First-principles data

According to r2SCAN+rVV10, GaNb4Te8 (R3m) has a formation energy from the elements of -0.54 eV/atom.

At the r2SCAN meta-GGA level, Mg3Ag3Zn2 (Immm) shows a formation energy from the elements of -0.14 eV/atom.

According to r2SCAN meta-GGA, Zr2Ir4P3 (P-62m) has a formation energy from the elements of -1.05 eV/atom.

In experiments on Al2Se3 (phase not stated), the formation enthalpy is -129 kcal/mol (298 K). According to r2SCAN+rVV10, Al2Se3 (aluminum selenide) (P2_1/c) has a formation energy from the elements of -0.98 eV/atom.

At the r2SCAN meta-GGA level, La(H2PO2)3 (P-1) shows a formation energy from the elements of -1.60 eV/atom.

According to r2SCAN meta-GGA, Ag7PaSe6 (R3) has a formation energy from the elements of -0.49 eV/atom.

According to r2SCAN meta-GGA, EuCuOTe (P4/nmm) has a formation energy from the elements of -1.74 eV/atom.

According to r2SCAN meta-GGA, InGe2NbO8 (I-4m2) has a formation energy from the elements of -2.07 eV/atom.

According to r2SCAN+U, K5PuO5 (C2/c) has a formation energy from the elements of -2.05 eV/atom.

According to r2SCAN meta-GGA, Zn2(SO3)(SO4) (P-1) has a formation energy from the elements of -1.44 eV/atom.

According to r2SCAN meta-GGA, Ag3CuPd3O8 (C2/m) has a formation energy from the elements of -0.41 eV/atom.

At the r2SCAN meta-GGA level, PuB6 (plutonium hexaboride) (Pm-3m) shows a formation energy from the elements of -0.51 eV/atom.

According to r2SCAN meta-GGA, SrBe2F6 (C2/c) has a formation energy from the elements of -3.73 eV/atom.

According to r2SCAN+rVV10, Cs2MgPuBr6 (Fm-3m) has a formation energy from the elements of -1.89 eV/atom.

At the r2SCAN meta-GGA level, Ca2Rh3IrGe4 (P-4m2) shows a formation energy from the elements of -0.84 eV/atom.

At the r2SCAN meta-GGA level, Sc2Nb2C3 (C2/m) shows a formation energy from the elements of -0.68 eV/atom.

At the r2SCAN+rVV10 level, HgMnSe2 (R-3m) shows a formation energy from the elements of -0.49 eV/atom.

At the r2SCAN meta-GGA level, Ca2LaZn9 (R-3m) shows a formation energy from the elements of -0.32 eV/atom.

At the r2SCAN+rVV10 level, Cs2CuBrCl3 (I4mm) shows a formation energy from the elements of -1.62 eV/atom.

At the r2SCAN meta-GGA level, ScCmGe2O7 (C2) shows a formation energy from the elements of -2.72 eV/atom.

According to r2SCAN+rVV10, CsRbH2Cl4 (I422) has a formation energy from the elements of -1.51 eV/atom.

According to r2SCAN meta-GGA, Zr2N (I41/amd) has a formation energy from the elements of -1.38 eV/atom.

At the r2SCAN+rVV10 level, Ca6NiSb2 (P-62m) shows a formation energy from the elements of -0.66 eV/atom.

According to r2SCAN meta-GGA, KBi3O4Cl2 (Amm2) has a formation energy from the elements of -1.53 eV/atom.

According to r2SCAN+U, KFeBP2O8(OH) (P21/c) has a formation energy from the elements of -2.33 eV/atom.

According to r2SCAN+rVV10, La8Ir3PtTe4 (R-3m) has a formation energy from the elements of -1.35 eV/atom.

According to r2SCAN meta-GGA, Tl2AgCu2F7 (I4/mmm) has a formation energy from the elements of -1.74 eV/atom.

According to r2SCAN meta-GGA, Pd5ZnAl4 (P4/mmm) has a formation energy from the elements of -0.84 eV/atom.

According to r2SCAN meta-GGA, ScNbPd2Sn2 (Pmn2_1) has a formation energy from the elements of -0.66 eV/atom.

As measured, SrCN2 (phase not stated) has a formation enthalpy of -72.5 kcal/mol (298 K). According to r2SCAN meta-GGA, β-strontium cyanamide has a formation energy from the elements of -0.98 eV/atom.

At the r2SCAN+U+rVV10 level, RbBaCrCl6 (P-31c) shows a formation energy from the elements of -2.06 eV/atom.

At the r2SCAN+rVV10 level, Rb2ZnSe2 (Ibam) shows a formation energy from the elements of -1.22 eV/atom.